BiSbS₄ in Cm / rev-vdW-DF2 / formation energy from the elements: -0.38 eV atom⁻¹
Zr₅In in Cmmm / DFT (LDA) (remark: doubtful: it includes the strain energy of another functional's geometry) / formation energy from the elements: -0.16 eV atom⁻¹
SnSi2Ge3 in C2/m / DFT (LDA) (remark: doubtful: it includes the strain energy of another functional's geometry) / formation energy from the elements: 0.09 eV atom⁻¹
Cd₂ZnTe₃ in Cc / DFT-PBEsol / formation energy from the elements: -0.38 eV atom⁻¹
Ti₈Co₅Ir₃ in I4/mmm / DFT-PBEsol / formation energy from the elements: -0.58 eV atom⁻¹
CoPtSe₄ in P1 / r2SCAN+rVV10 / formation energy from the elements: -0.38 eV atom⁻¹
Y4SnTe4 in C2/m / r2SCAN+SOC (remark: doubtful: it includes the strain energy of another functional's geometry) / formation energy from the elements: -1.53 eV atom⁻¹
Ga₈P₆AsSb in Amm2 / DFT-PBEsol / formation energy from the elements: -0.33 eV atom⁻¹
W₃MoCr₂ in P4/mmm / BLYP (remark: doubtful: it includes the strain energy of another functional's geometry) / formation energy from the elements: 0.07 eV atom⁻¹
Zr₂Ti₂VN₅ in I4mm / DFT-PBEsol / formation energy from the elements: -1.69 eV atom⁻¹
WMo₂S₄Te₂ in Cm / PET-OMat-S+D3(BJ) (machine-learned potential) / formation energy from the elements: -0.74 eV atom⁻¹
Mg₂AlGaS₅ in C2/m / revTPSS (remark: doubtful: it includes the strain energy of another functional's geometry) / formation energy from the elements: -1.18 eV atom⁻¹
La₅NS₄ in I4/mmm / PET-OMat-S (machine-learned potential) / formation energy from the elements: -1.97 eV atom⁻¹
LaAgSeSO₈ in P3m1 / DFT-HSE06 / formation energy from the elements: -1.61 eV atom⁻¹
Ba₂Mg₂AsPO in Cmcm / rSCAN (remark: doubtful: it includes the strain energy of another functional's geometry) / formation energy from the elements: -1.61 eV atom⁻¹
WTiO4 in I-4m2 / TM / formation energy from the elements: -2.39 eV atom⁻¹